Calculated properties

Crystal; Symmetry; System; Method; Remark; Result
Mg atom inserted into amorphous TiB₂; -; relaxed from the largest voids, mean over sites; PBEsol on r²SCAN geometries; "not checked against measurements; a learned potential made the glass; the glass settled further at some sites; an estimate, as the glass settled further at some sites"; solution energy with respect to elemental bulk Mg 0.12 eV
surface-hydroxylated (0001) α-Al₂O₃ (areal density of bridging OH = 15.3 nm⁻²); -; "C atom (in a molecule with no bond to the surface; bonded to 2 H and 2 C; one of 2 alike) of intact adsorbed BuNH2, coverage 0.73 per nm²"; PBEsol ΔSCF on r²SCAN+rVV10 geometries; not checked against measurements; core-level C 1s binding-energy shift (relative to C bonded to 2 H and 2 C in gaseous BuNH2, a mean over 2 such atoms) -0.97 eV
aqueous conversion of [Hf(C2H2O3)(H2O)6]²⁺ (dodecahedral, singlet, ligand bound by 1 alcohol O and 1 carboxyl O) to [Hf(C2H3O3)(OH)(H2O)4]²⁺ (pentagonal bipyramidal, singlet, ligand bound by 1 alcohol OH and 1 carboxyl O, protonated at coordinated alcohol O); -; "balanced by liquid water; ligand, in any protonation state: glycolate"; PBE0-D3(BJ)/SMD//B3LYP-D4 with no outer waters; not checked against measurements; change in standard Gibbs free energy at 25 °C -7.4 kJ mol⁻¹
thermal ALD of Ni2Al3 on Al-terminated Ni2Al3(10-11) from NiCp2, then Al(CH3)3; -; doses: 10 Pa for 2 s then 100 Pa for 10 s, with 5 s purges; a mean-field microkinetic model on rev-vdW-DF2 (worse than guessing on published processes); "this model missed its lab check; the model has no sink for the precursor's carbon, so any that stays limits growth; the cycles deposit an excess of the co-reactant's metal, with solid C favoured; the co-reactant alone keeps depositing its own metal"; "net areal density of Al atoms added per cycle at 400 °C 3.7 atoms/nm²; net areal density of Ni atoms added per cycle at 400 °C 0.00 atoms/nm²"
In at the Σ7 (321)/[1̄11] symmetric tilt GB in bcc Mo; -; one solute atom per 0.93 nm²; RPBE; only its sign in r2SCAN was checked against measurements; Δ(2γ_int) per solute atom in the Rice-Wang model, solute in the as-cleaved position (negative = embrittling) -1.04 eV
hexagonal Ti₂AlN; P6₃/mmc; Ga interstitial defect; RPBE on r²SCAN geometries; not checked against measurements; Ga defect formation energy (reference: elemental bulk Ga) 1.73 eV
non-crystalline In–Ga–Zn oxide with [In]:[Ga]:[Zn] = 1:3:6; -; "Ga atom (bonded to 5 O; 3.43 Å from the defect) at interstitial H (charge +1; as a hydroxyl; nearest metals Zn at 2.4 Å, Zn at 2.4 Å, Zn at 2.5 Å, In at 2.8 Å and Ga at 2.8 Å)"; HSE06 on r²SCAN geometries; "such values missed their lab check; a learned potential made the glass; includes a lasting rearrangement of the glass"; ⁷¹Ga C_Q 8.7 MHz
Pd at the Rh(111)/β-Si₃N₄(0001) coincidence interface; -; substituting for Rh 0.8 Å from the interface plane, one solute atom per 1.56 nm², matched at 25:3 surface cells, rotated by 30°, Si3N4 strained by 2% and 2%; r2SCAN; "not checked against measurements; an idealized interface, with no sites tried inside the Si3N4"; E_seg vs. substitutional solute in bulk Rh (E_seg < 0: segregation favored) -0.22 eV
the gas-phase reaction Ru(C2H5)Cp(CO)2 + SiH3NHSiH3 → Ru(N(SiH3)2)Cp(CO)2 + C2H6; -; "second reactant: a molecular model of an imide bridge; surface modeled: silicon nitride"; ωB97M-V//ωB97X-D3(BJ); "not checked against measurements; one step's saddle wasn't found in DFT"; relative enthalpy ΔH of the singlet TS in step 1 of 2 at 298 K (separated reactants as zero) 188.4 kJ mol⁻¹
rhombohedral Pb₂ZrTiO₆; R3m; Ni-on-Zr substitution; r²SCAN with HSE06 band edges; "such peaks were too low in GaN; this method missed its lab check on levels"; PL band maximum ħω_max for radiative capture of a CBM electron in charge state 0 1.65 eV
EtOH adsorbed on Pt(111), with a quarter layer of O in fcc hollows (2×2); -; coverage 0.94 per nm², intact; r²SCAN+rVV10; -; "shortest bond from adsorbate O to surface Pt 2.29 angstrom; minimum H···O distance of the O–H···O hydrogen bonds donated by the adsorbate 2.12 angstrom; largest Δr(C–O) upon adsorption 0.030 angstrom; largest Δr(O–H) upon adsorption 0.010 angstrom"
amorphous Al2O3 on amorphous InGaZnO4; -; "W on Ga's site with added H (charge +4; 6.7 Å into the amorphous InGaZnO4 from the interface; nearest its centre are O at 1.0 Å, H at 1.9 Å and W at 1.9 Å) in a stack"; PBEsol on HSE06 geometries; "atoms' shifts narrowly missed their lab check; one small model of the interface; includes a wider rearrangement of the stack"; "initial-state O 1s BE with the defect minus that without it, for one atom 1.0 Å from the defect center -0.09 eV; initial-state O 1s BE with the defect minus that without it, for one atom 1.9 Å from the defect center 0.99 eV; initial-state Zn 2p BE with the defect minus that without it, for one atom 2.5 Å from the defect center 0.87 eV; initial-state O 1s BE with the defect minus that without it, for one atom 2.6 Å from the defect center 0.80 eV; initial-state In 3d BE with the defect minus that without it, for one atom 2.7 Å from the defect center 0.36 eV; initial-state O 1s BE with the defect minus that without it, for one atom 2.7 Å from the defect center 0.57 eV"
amorphous InGaZnO4 with 6.9 OH per nm²; -; "band of the Ga-O stretch of OH bonded to Ga (the lower in wavenumber of 2 such; one mode per cell) at the reacting site before the step O-H* + O-ZnEt* → (O)2Zn* + C2H6 (earlier: ZnEt2 binds at O-H and loses Et as C2H6), 1.2 nm² cell"; PBEsol; one small patch, and a learned potential made the glass; mean bond length ⟨r⟩ of the stretching bonds 1.829 angstrom
the reaction Co(CO)3(NO)* → Co(CO)3* + NO* on Si-terminated CoSi2(111) precovered with 5.4 I per nm²; -; 1.12 nm² cell; harmonic transition-state theory on r²SCAN+rVV10//rev-vdW-DF2; "the same calculation in rev-vdW-DF2 missed its lab check on clean surfaces' barriers; only an estimate, as no saddle converged; may be too fast, as any rise to the separated fragments isn't counted"; "200 °C forward rate constant, log10(k/s⁻¹) 0.2; 300 °C forward rate constant, log10(k/s⁻¹) 2.2; 400 °C forward rate constant, log10(k/s⁻¹) 3.5; log10 of the reactive sticking probability at 300 °C, assuming no blocking by the layer -11.2"
the gas-phase silylation GeCl4 + Si2Cl6 → GeCl3SiCl3 + SiCl4; -; -; r²SCAN-D4//ωB97X-D3(BJ); not checked against measurements; enthalpy of the singlet transition state relative to the separated reactants at 298 K 295.5 kJ mol⁻¹
A-La₂O₃; -; Mn-on-La substitution, charge +1, spin 3/2, about Cs symmetry, nucleus: La with 7 O at 2.35 to 2.71 Å, 4.02 Å from the atom with the most spin, mean of 2 alike; HSE06; "hardly checked against measurements for such a metal; this charge is never the stable one; the isotropic part lacks core polarization"; "A_iso(¹³⁹La) 6.70 MHz; lanthanum-139 axial hyperfine parameter b (with A∥ = a + 2b) 0.79 MHz"
MgO; -; complex formed by a Na-on-Mg substitution and a B-on-Mg substitution, charge -1, spin 1/2, about Cs symmetry, nucleus: B with 3 O at 1.52 to 1.57 Å, 2 Mg at 2.53 Å and 1 Na at 2.56 Å, part of the defect and with the most spin; PBEsol on HSE06 geometries; -; "¹¹B Fermi contact term A_iso 524 MHz; A_dip(¹¹B) (A∥ = A_iso + 2A_dip) 28.5 MHz; e²qQ/h for ¹¹B -0.55 MHz; net unpaired spin inside the atomic Voronoi polyhedron 0.511 electrons"
GaSb (F-43m) with C on 3.12% of the Ga sites (5.5×10²⁰ cm⁻³); -; periodic array of neutral dopants, at the undoped r2SCAN+rVV10 lattice, no spin-orbit coupling; TASK on r²SCAN geometries; not checked against measurements; theoretical band gap of the pristine host 0.891 eV
beta-Si₃N₄; -; complex formed by the N vacancy and a P-on-Si substitution, on the N site with 3 Si neighbours at a mean 1.74 Å, net spin 0 μB at charge +2 and 1 μB at charge +1; DD-r²SCAN + one-dimensional multiphonon theory with HSE06 coupling; "one charge is never the lowest (negative U); one vibration describes it poorly; such values missed their lab check badly, and real capture can be far faster"; direct non-radiative multiphonon capture cross-section for holes at 300 K, defect initially in charge state +1 8.8e-20 cm²
2×1-reconstructed Si(001), otherwise H-terminated; -; reaction SiH2Br2(g) → SiH2Br* + Br* (dissociative adsorption) at neighbouring atoms of two dimers in one row (bare Si and bare Si), 2.36 nm² cell; r²SCAN+rVV10; "this method missed its lab check on barriers; a barrierless path may exist"; "E_a from the adsorbed state 0.00 eV; transition-state energy relative to the separated reactants -0.42 eV; barrier for the reverse reaction 2.20 eV; max(E_j − E_i) over all states i and later states j of the reaction path 0.00 eV"
α-cristobalite SiO₂(101) with single silanols (one OH per surface Si) at 4.9 per nm²; -; "reaction O-Mn(C5H5)* + H2O → O-Mn(OH)* + CpH (co-reactant's ligand exchange; following O-H* + MnCp2 → O-Mn(C5H5)* + CpH; the grafted Mn is bonded to one O and one OH of the surface), 1.63 nm² cell"; r²SCAN+rVV10; "the reference surface isn't in its lowest form; the reference surface relaxed to a lower form"; Mn-O bond length of the newly formed bond in the product 1.88 angstrom
cubic Ga₇AlAs₈; F4̄3m; Co-on-Al substitution, an ordered alloy; HSE06; -; "shortest Co–As bond length, q = 0 2.39 angstrom; Co off-site displacement, q = 0 0.02 angstrom; shortest Co–As bond length, q = -1 2.41 angstrom; Co off-site displacement, q = -1 0.02 angstrom"
tetragonal TiAl₃; I4/mmm; vacancy-mediated migration of Os, starting from Os on Al's site and a vacancy of Al, whose lowest pair has Os moved to Ti's site; r2SCAN; "not checked against measurements; the host rearranges differently round the pair and the lone vacancy"; impurity–vacancy binding energy (positive if attractive) 0.69 eV
near-interface O vacancy complexed with 2 H atoms at o-Hf₀.₅Zr₀.₅O₂(100)/a-SiO₂; -; 0.6 Å into the amorphous SiO2 from interface 1; r2SCAN; "one site in one model; the passivant doesn't stay bonded at the defect; this method missed its lab check"; "length of the O-H bond, charge +4 0.978 angstrom; harmonic O-H stretching-mode wavenumber (q = +4) 3503 cm^-1; anharmonic ν(O-H), q = +4 3272 cm^-1; harmonic ν̃(O–D) for defect charge +4 2550 cm^-1; O-D stretch frequency including anharmonicity, defect charge +4 2428 cm^-1"
monoclinic HfO₂; P2₁/c; complex formed by a H interstitial defect and an Y-on-Hf substitution, charge +1, spin 1/2, about C1 symmetry, nucleus: O with 3 Hf at 2.06 to 2.16 Å, 2.64 Å from the atom with the most spin; r²SCAN on HSE06 geometries; -; "¹⁷O quadrupole coupling constant -1.72 MHz; net unpaired spin inside the atomic Voronoi polyhedron 0.110 electrons"
cubic SiC; F4̄3m; interstitial Li at the full screw dislocation core, Burgers vector 1/2⟨110⟩, line along ⟨110⟩, core structure: glide set, reconstructed with a double period, one defect per 12.3 Å of line; r2SCAN; this method missed its lab check in Si; E_b to the dislocation (q = +1, E_b > 0 attractive) 0.74 eV
amorphous SiO2 on amorphous InGaZnO4 (model 2); -; "Si atom (bonded to 3 O at 1.60 to 1.63 Å and 1 N at 1.74 Å; bonded to the added N; 3.3 Å into the amorphous SiO2 from the interface) at an O vacancy with added N (charge +1; 1.6 Å into the amorphous SiO2 from the interface) in a stack"; r²SCAN ΔSCF on HSE06 geometries; "atoms' shifts narrowly missed their lab check; one small model of the interface; the frozen core made Si's shifts 12% too large in test molecules"; defect-induced shift in the Si 2p binding energy of the same atom 1.04 eV
amorphous InGaO_x (In/Ga = 1/2); -; "O atom (neighbours Ga at 1.86 Å (which has 4 O), Ga at 1.87 Å (3 O), In at 2.27 Å (6 O); 2.2 Å from the defect) at an O vacancy (charge 0; the missing O was bonded to 1 In and 2 Ga; nearest metals Ga at 1.2 Å, In at 2.2 Å, Ga at 2.6 Å, Ga at 2.8 Å and Ga at 3.5 Å), 1 eV broadening, energy scale calibrated to ZnO's measured peak"; r²SCAN with a full core hole; "such values missed their lab check; a learned potential made the glass"; "O K-edge absorption threshold (taken at a cross-section of 0.25 Mb) 531.87 eV; center of mass of the O K-edge XAS spectrum between 528 and 548 eV 538.39 eV; O K-edge XAS peak position (1st of 3 peaks) 533.3 eV; energy of the 2nd of 3 maxima in the oxygen K-edge X-ray absorption spectrum 535.3 eV; energy position of peak 3 of 3 in the O K-edge absorption spectrum 539.4 eV"
non-crystalline In–Ga–Zn oxide with [In]:[Ga]:[Zn] = 1:1:4; -; Zn atom (bonded to 4 O at 1.90 to 2.13 Å), defect-free, quenched sample 5; HSE06 on r²SCAN geometries; "such values missed their lab check; a learned potential made the glass"; ⁶⁷Zn C_Q 46.7 MHz
SiH₃Cl adsorbed on the Si-terminated Mo₃Si(110) surface pre-covered by 8.9 Cl nm⁻²; -; 1.35 nm² cell; rev-vdW-DF2; -; "net adsorbate charge (Bader partitioning of the electron density) 0.01 e; adsorption-induced work function change -0.05 eV; maximum harmonic vibrational wavenumber of the adsorbate 2199 cm^-1"
hydrolytic cleavage of the indium–nitrogen bond of the InN model compound InCl₂(H₂O)-NHIn(OH)₂(H₂O) by H₃O⁺ in aqueous acid; -; 3 further explicit waters, etchant at 1 mol/L, hydrolysis; LC-ωPBE-D3(BJ)/SMD//B3LYP-D4; "this method missed its lab check; includes the metal's uptake of water; the metal may hold too few waters; forms with a further bridge, which can be much lower, were left out"; "free energy of the pre-reaction complex with respect to the isolated reactants at 25 °C -48.4 kJ mol⁻¹; G_rel(TS) referenced to separated reactants, In-N bond cleavage plus H transfer, 25 °C 22.2 kJ mol⁻¹; ΔG_PC relative to isolated reactants (T = 25 °C) -59.7 kJ mol⁻¹"
interstitial hydrogen near the Al₂O₃/Ge(001) heterointerface; -; 2.2 Å into the amorphous Al2O3 from interface 2, the lower (001) face of Ge against Al2O3, bonded to 1 O at charge +1, bonded to 1 O at charge -1; HSE06; "one site in one model; one charge is only metastable; the H stays a proton, with its electrons on the stack's own atoms; this method missed its lab check; includes rebonding"; "defect level for the vertical transition from charge 0 to +1, measured from the germanium valence band edge -0.01 eV; Franck-Condon shift in the final state of the 0 → +1 charge transition 1.04 eV; ΔQ (+1/0) 9.8 amu^½ Å"